DFT (r2SCAN) gives rhombohedral Fe3IrSi4 (R3) a volume of 11.7 Å³ per atom.

DFT (r2SCAN) predicts that double perovskite NaGdMgWO6 has a volume of 11.6 Å³ per atom.

DFT (r2SCAN) predicts that tetragonal KNa2NiO2 (I4/mmm) has a mass density of 3.01 g/cm^3 and an energy of cohesion of 3.44 eV/atom.

hybrid DFT (HSE06) predicts that rhombohedral Ba6ScCr(BO3)6 (R-3) has a volume of 13.4 Å³ per atom.

DFT (r2SCAN) predicts that a dilute Cu solute in Nb7Pt (R-3m) has a Cu solution enthalpy of 0.27 eV, a copper solution energy E_sol at saturation of 0.30 eV, a Cu solute misfit volume ΔV of -1.7 Å^3 and a heat of solution at saturation minus that from the element of 0.03 eV.

DFT (r2SCAN) gives orthorhombic Li2NbO3 (Immm) a K0 of 149 GPa.

DFT (r2SCAN) gives orthorhombic Sm11Mg9Ni4 (Cmmm) a volume of 25.4 Å³ per atom.

DFT (r2SCAN) predicts that rhombohedral Ca4FeO6(11-20) surface (R-3c) has an ionization potential of 3.21 eV.